Simulation summary

| formula | space group | theory | result |
|---|---|---|---|
| MgVBe2 | P4/mmm | r2SCAN | largest atomic moment 1.48 μB; magnetisation 0.00 T; size of the spin polarisation at Fermi level 0.00 %; lead of parallel spins over the best other order -17 meV per magnetic atom |
| BeFeCrO4 | Pnma | r2SCAN+U | largest atomic moment 3.97 μB; magnetisation 0.00 T; lead of parallel spins over the best other order -94.7 meV per magnetic atom |